Computed values

r2SCAN predicts that Cu2GeS2Te (1 0 0) (space group No. 44) (film thickness 7.8 Å) has a mean nearest-neighbor separation of 2.280 Å, a distance between the top and bottom atomic planes of the slab of 6.666 Å and a minimum atomic pair distance r_min of 2.169 Å.
PBEsol gives Cu2NiRh (0 1 0) (space group No. 12) (film thickness 3.8 Å) a mean nearest-neighbor separation of 2.421 Å, a distance between the top and bottom atomic planes of the slab of 2.439 Å and a minimum atomic pair distance r_min of 2.278 Å.
HSE06 gives Mn2O8SnSr2 (1 1 0) (space group No. 12) (film thickness 5.2 Å) a mean nearest-neighbor separation of 1.912 Å, a distance between the top and bottom atomic planes of the slab of 3.679 Å and a minimum atomic pair distance r_min of 1.684 Å.
HSE06 predicts that the (11-20) surface of PbCd2STe2 (space group P3m1) (11.7 Å film) has a mean nearest-neighbor separation of 2.701 Å, a distance between the top and bottom atomic planes of the slab of 9.671 Å and a minimum atomic pair distance r_min of 2.504 Å.
PBEsol predicts that a (110) slab of MnN3SrZr (about 9 Å thick, orientation given in the ordered crystal's axes, with lead in place of the outermost strontium) (remark: doubtful) has a mean nearest-neighbor separation of 2.002 Å, a thickness excluding van der Waals radii of 9.328 Å and a nearest-neighbour distance from a substitution site to the rest of the slab of 2.253 Å.
r2SCAN gives BiMg5 (10-10) (space group No. 155) (film thickness 9.6 Å) a mean nearest-neighbor separation of 3.047 Å, a distance between the top and bottom atomic planes of the slab of 8.105 Å and a minimum atomic pair distance r_min of 2.998 Å.
PBEsol gives Al3PtTi2 (10-10) (space group No. 194) (film thickness 4.5 Å) a mean nearest-neighbor separation of 2.543 Å, a distance between the top and bottom atomic planes of the slab of 3.204 Å and a minimum atomic pair distance r_min of 2.462 Å.
r2SCAN predicts that the (0001) surface of Mg2In7 (space group P-31m) (7.3 Å film) has a mean nearest-neighbor separation of 3.266 Å, a distance between the top and bottom atomic planes of the slab of 5.240 Å and a minimum atomic pair distance r_min of 3.250 Å.
r2SCAN predicts that Cu5Pt4 (0 0 1) (space group No. 139) (film thickness 7.6 Å) has a mean nearest-neighbor separation of 2.551 Å, a distance between the top and bottom atomic planes of the slab of 5.630 Å and a minimum atomic pair distance r_min of 2.524 Å.
r2SCAN predicts that AuPt4Sn (0 0 1) (space group No. 11) (film thickness 6.9 Å) has a mean nearest-neighbor separation of 2.768 Å, a distance between the top and bottom atomic planes of the slab of 5.112 Å and a minimum atomic pair distance r_min of 2.722 Å.
r2SCAN predicts that Al5Ni3Pt2 (1 0 1) (space group No. 123) (film thickness 11.6 Å) has a mean nearest-neighbor separation of 2.470 Å, a distance between the top and bottom atomic planes of the slab of 11.16 Å and a minimum atomic pair distance r_min of 2.352 Å.
PBEsol gives a (001) slab of Au3Pd4 (thickness ≈ 10 Å, indexed as {110} in the underlying cubic cell, Ni substituted for the outermost Pd) a mean nearest-neighbor separation of 2.533 Å, a thickness excluding van der Waals radii of 7.690 Å and a nearest-neighbour distance from a substitution site to the rest of the slab of 2.454 Å.
r2SCAN predicts that GaNbPd (1 1 0) (space group No. 107) (film thickness 10.2 Å) has a mean nearest-neighbor separation of 2.615 Å, a distance between the top and bottom atomic planes of the slab of 8.681 Å and a minimum atomic pair distance r_min of 2.477 Å.
HSE06 predicts that the (11-20) surface of Sr2BiI (space group R-3m) (7.3 Å film) has a mean nearest-neighbor separation of 3.299 Å, a distance between the top and bottom atomic planes of the slab of 5.258 Å and a minimum atomic pair distance r_min of 3.210 Å.
HSE06 gives ordered In0.4Ga0.6P0.2As0.8 (0 1 0) (space group No. 44) (film thickness 10.2 Å) a mean nearest-neighbor separation of 2.464 Å, a distance between the top and bottom atomic planes of the slab of 8.868 Å and a minimum atomic pair distance r_min of 2.429 Å.
PBEsol predicts that the (11-20) surface of BaGdO2 (space group R-3m) (7.1 Å film) has a mean nearest-neighbor separation of 2.327 Å, a distance between the top and bottom atomic planes of the slab of 6.291 Å and a minimum atomic pair distance r_min of 2.176 Å.
r2SCAN predicts that the (100) surface of Rh2Si (space group Pnma) (10.7 Å film) has a mean nearest-neighbor separation of 2.418 Å, a distance between the top and bottom atomic planes of the slab of 10.24 Å and a minimum atomic pair distance r_min of 2.378 Å.
r2SCAN gives the (110) surface of Sc5Ag4Zn (space group P4/mmm) (7.2 Å film) a mean nearest-neighbor separation of 2.873 Å, a distance between the top and bottom atomic planes of the slab of 4.857 Å and a minimum atomic pair distance r_min of 2.819 Å.
PBEsol gives the (001) surface of NbRh (space group Pmma) (14.4 Å film) a mean nearest-neighbor separation of 2.700 Å, a distance between the top and bottom atomic planes of the slab of 13.55 Å and a minimum atomic pair distance r_min of 2.635 Å.
r2SCAN predicts that CrNb3 (1 1 0) (space group No. 225) (film thickness 4.5 Å) has a mean nearest-neighbor separation of 2.529 Å, a distance between the top and bottom atomic planes of the slab of 2.400 Å and a minimum atomic pair distance r_min of 2.462 Å.
PBEsol predicts that the (010) surface of Fe3Al2 (space group Fdd2) (9.2 Å film) has a mean nearest-neighbor separation of 2.381 Å, a distance between the top and bottom atomic planes of the slab of 7.724 Å and a minimum atomic pair distance r_min of 2.246 Å.
PBEsol gives a (100) slab of Au2BaMgZn (roughly 9 Å in thickness, outermost Au sites occupied by Pd) a mean nearest-neighbor separation of 2.724 Å, a thickness excluding van der Waals radii of 6.407 Å and a nearest-neighbour distance from a substitution site to the rest of the slab of 2.532 Å.
r2SCAN+D3(BJ) predicts that a free-standing 2D crystal of AsO6SbU (space group No. 8) (2-layer slab) has a mean nearest-neighbor separation of 1.852 Å, a thickness excluding van der Waals radii of 8.126 Å and a mean layer spacing of 4.870 Å.
r2SCAN gives the (110) surface of ZrPd2In (space group P4/mmm) (4.8 Å film) a mean nearest-neighbor separation of 2.697 Å, a distance between the top and bottom atomic planes of the slab of 2.741 Å and a minimum atomic pair distance r_min of 2.642 Å.